{"compound": "Pb2HfTiO6", "space_group": "Imm2, orthorhombic", "system": "at p = 12 GPa", "method": "DFT-HSE06", "computed band gap [eV]": 2.8}
{"compound": "Mg3HgZn2S2Se4", "space_group": "P1, triclinic", "method": "PET-OMat-S+D3(BJ) (machine-learned potential)", "polycrystalline shear wave velocity [km s⁻¹]": 2.023, "Debye temperature from elastic constants [K]": 234.7}